First-principles data

HfTaNb2N4 in P3m1, C substituting for N (next to 3 Hf and 3 Nb), 1 in 16
functional: PBE
remark: doubtful: it includes the strain energy of another functional's geometry
substitutional energy: 1.24 eV

CoSi2 in I4/mmm, no. 139, substitutional Al on the Si site (AlSi), -0.8% biaxial strain in the (001) plane, 1/16 doping
functional: PBEsol
substitutional energy: 0.39 eV

NbSiAs in P4/nmm, no. 129, substitutional Ge on the Si site (GeSi), 1 of 8 replaced
functional: PBEsol
remark: doubtful: it includes the strain energy of another functional's geometry
substitutional energy: 0.61 eV

ordered PtSSe0.5Te0.5 in Pm, no. 6, substitutional Br on the Te site (BrTe), 1 of 4 replaced
functional: optB88-vdW
remark: doubtful: it includes the strain energy of another functional's geometry
substitutional energy: -0.19 eV